Simulation summary

r2SCAN+rVV10+SOC gives Sn substituting for Ge in SrGeP2O8 [C2/m] (1 in 4) (remark: doubtful: it includes the strain energy of another functional's geometry) a substitution energy of -0.08 eV.

HSE06 gives the (010) facet of Li₂S [#62] (slab thickness = 7.5 Å) a surface energy of 0.53 J/m².

HSE06 gives the (010) surface of AgMnBr3 [C2/m] (12.2 Å film) a mean distance to the nearest neighbour of 2.582 Å, a distance between the film's outermost nuclei of 11.12 Å and a shortest distance between two atoms of 2.477 Å.

PBEsol gives the (110) facet of MoNiTi₂ [#123] (slab thickness = 4.4 Å) a surface energy of 2.29 J/m².

HSE06 predicts that a neutral selenium vacancy (next to 3 Ba and 3 La) in BaLa₂Se₃ [#164] (24-atom supercell) has a density of states within about 0.4 eV of the Fermi level of 0.386 states/eV per atom.

PET-MAD-S 1.6 (machine-learned potential) gives SiTaW [#46] a formation energy of -0.39 eV per atom.

PBEsol gives the (112̄0) facet of N₂PSnZr₄ [#187] (slab thickness = 8.3 Å) a surface energy of 1.88 J/m².

LDA predicts that a neutral silver-on-antimony antisite (site 1 of 2) in AgSbTe₂ [#164] (relative to the pure elements, supercell of 36 atoms) (remark: doubtful: it includes the strain energy of another functional's geometry) has a formation energy of -0.01 eV.

BEEF-vdW predicts that Sn substituting for Pb (5-fold site) in Cs3NaPb4 [P21/m] (1 in 16) (remark: doubtful: it includes the strain energy of another functional's geometry) has a substitution energy of -0.11 eV.

r2SCAN0 gives silicon replacing germanium (site 2 of 3) in wollastonite-type CaGeO₃ (1 in every 6 substituted) a calculated widest gap near the Fermi level of 6.693 eV and a calculated gap between filled and empty levels of 6.693 eV.

r²SCAN gives a neutral O vacancy (site 4 of 5) in Li2UMo2O10 [P-1] (30-atom cell) a largest shift of a host atom of 0.299 Å.

HSE06 predicts that Au₅Ti₃ [#123] has a density of states within about 0.4 eV of the Fermi level of 0.383 states/eV per atom, a spin polarisation near the Fermi level of 15.99 % and a largest spin moment on one atom of 0.861 μB.

SOGGA predicts that a neutral titanium vacancy (11-fold site) in CoS₂Ti₆ [#157] (27-atom supercell) has a density of states within about 0.4 eV of the Fermi level of 0.867 states/eV per atom.

PET-MAD-S 1.6+D3(BJ) (machine-learned potential) gives tantalum replacing zirconium (next to 6 Se) in S₂Se₄TiZr₂ [#156] (1 in every 8 substituted) a substitution energy of 1.83 eV.

r²SCAN gives the (001) surface of Sr2Bi3 [Pnna] (9.9 Å film) (remark: doubtful: the cells may differ in a second way, such as a distortion that only some of them made, so their differences needn't come from the stated change) a surface energy of 0.64 J/m².

rev-vdW-DF2 gives Sc substituting for Ti (site 1 of 3) in Ti3Ta4NbC4 [P3m1] (16.7% Sc) a density of states within about 0.4 eV of the Fermi level of 0.683 states/eV per atom.